Computed values

When triclinic CsAg2NbBr8 [P-1] is calculated with r2SCAN+rVV10 shifted to the HSE06 gap, the calculated absorption onset relative to the band gap is 0.00 eV, the energy at which direct absorption first reaches 10 per micrometre is 1.93 eV, the 589 nm absorption coefficient due to k-conserving transitions is 19 per μm and the photovoltaic efficiency limit of a 0.5 μm film from direct optical transitions is 25.0 %.
We ran r2SCAN+rVV10 shifted to the HSE06 gap on monoclinic C6H4Ag2AsNO6 [P21] and found that its calculated absorption onset relative to the band gap is 0.46 eV, its energy at which direct absorption first reaches 10 per micrometre is 3.65 eV, its 589 nm absorption coefficient due to k-conserving transitions is 0.15 per μm and its photovoltaic efficiency limit of a 0.5 μm film from direct optical transitions is 10.5 %.